{"formula": "MgYNiCu", "sg": "F-43m", "case": "(110) surface, 4.6 Å film", "xc": "r2SCAN+rVV10", "γ_surf [J/m^2]": 1.2}
{"formula": "tetragonal Mg2AgGaSe4 (magnesium silver gallium selenide)", "sg": "I-42m, no. 121", "case": "(100)-oriented surface, 8.9 Å film", "xc": "GGA-PBEsol", "γ_surf [J/m^2]": 0.7}
{"formula": "rhombohedral Ru-Ir compound RuIr3", "sg": "R-3m, no. 166", "case": "(11-20)-oriented surface, 6.7 Å film", "xc": "TM", "remark": "doubtful: it includes the strain energy of another functional's geometry", "γ_surf [J/m^2]": 3.6}
{"formula": "Ca-Pd compound Ca2Pd3", "case": "(110) surface slab, about 9 Å thick", "xc": "GGA-PBEsol", "a [Å]": 5.443, "b [Å]": 8.076, "mean nearest-neighbour distance [Å]": 2.710, "out-of-plane distance between the outermost atoms [Å]": 7.961}
{"formula": "cubic Au3NbTe4 (gold niobium telluride)", "sg": "P-43m, no. 215", "case": "Pb at the Au position (Pb_{Au}), 1 in 12", "xc": "r²SCAN", "average nearest-neighbor distance at the 4-coordinate dopant site [Å]": 3.054, "volumetric strain based on volume per atom [%]": 6.408}
{"formula": "tetragonal Y-Sc-Ag compound Y3ScAg2", "sg": "P4/mmm, no. 123", "xc": "DFT-LDA", "remark": "doubtful: it includes the strain energy of another functional's geometry", "formation enthalpy [eV per atom]": -0.2}
{"formula": "monoclinic ordered Cd0.25Zn0.75Se0.5Te0.5", "sg": "Cm, no. 8", "xc": "mBEEF", "conduction-band effective mass [m_e]": 0.13}
{"formula": "rhombohedral SrBi2ZrO6 (strontium bismuth zirconium oxide)", "sg": "R3, no. 146", "case": "neutral Zr vacancy (V_{Zr}), 40-atom cell, from the pure elements", "xc": "SevenNet-0 (machine-learned potential)", "remark": "doubtful", "formation energy [eV]": 10.7}
{"formula": "monoclinic BeV2O6 (beryllium vanadium oxide)", "sg": "C2, no. 5", "case": "neutral interstitial Be (Be_{i}), 36-atom cell, from the pure elements", "xc": "HSE", "formation energy [eV]": -4.0}
{"formula": "Ga2Al4N5P", "sg": "P3m1", "case": "neutral P-on-Al antisite (site 4 of 4), 36-atom cell, from the pure elements", "xc": "HSE", "remark": "doubtful: it includes the strain energy of another functional's geometry", "formation energy [eV]": 5.7}
{"formula": "orthorhombic InGaSe3 (indium gallium selenide)", "sg": "Cmc21, no. 36", "case": "2D sheet, 2 layers", "xc": "DFT-LDA", "E_vac − E_VBM [eV]": 6.1}
{"formula": "Sc3PTe", "sg": "P21/m", "xc": "r2SCAN+SOC", "electronic density of states near the Fermi level (within about 0.4 eV) [states/eV per atom]": 0.746}